Compound & Space group & Case & Theory & Remark & Result \\
\hline
Sr2SiGeF2 & Cm & - & r2SCAN & - & volume 20.5 Å³ per atom \\
Al7P2As5 & Cm & v_{As}^{0} (site 4 of 5), 42-atom cell, from the pure elements & LDA & doubtful: it includes the strain energy of another functional's geometry & defect formation energy 4.09 eV \\
TiVAl2(100) slab & I4/mmm & 9.6 Å film & r2SCAN+D3(BJ)-ATM & - & density of states within about 0.2 eV of the Fermi level 0.728 states/eV per atom \\
Ag4CuZn5(110) slab & P4/mmm & 6.3 Å film & r2SCAN & - & work function 4.51 eV \\
Mg2Hg2TeSe3 & Pm & - & LMBJ & doubtful & hole mass (harmonic mean over directions) 0.664 m_e \\
CdSnO2(110) slab & P2_1/m & 8.3 Å film & r2SCAN+D3(BJ)-ATM & doubtful: it includes the strain energy of another functional's geometry & surface energy 0.54 J/m² \\
Ca2AuZn3 & Cm & - & PET-OMat-S (machine-learned potential) & - & volume 21.6 Å³ per atom \\
Zr2NiZn3 & P63/mmc & (10-10) surface, 13.2 Å film & PBEsol & - & density of states within about 0.2 eV of the Fermi level 0.996 states/eV per atom \\
CaPtF6 & R-3 & Mg_{Ca}, 1 in 4 & PBEsol & - & calculated widest gap near the Fermi level 2.162 eV; calculated gap between filled and empty levels 2.162 eV \\
NaSbS2 & - & (001) surface slab, about 11 Å thick & PBEsol & - & lattice constant a 5.700 Å; lattice constant b 5.700 Å; mean distance to the nearest neighbour 2.554 Å; height between the outermost atoms 8.754 Å \\
MgO & - & Re_{Mg}, 1 in 27 & LDA & - & net spin moment of the cell 1 μB; largest spin moment on one atom 0.786 μB \\
CsHgBiF6(11-20) slab & P312 & 6.2 Å film & r2SCAN & - & calculated band gap 4.53 eV \\